- PtPdSi2 (Pmn21), (010) surface, 11.1 Å film: vdW-DF density of states within about 0.2 eV of the Fermi level 0.362 states/eV per atom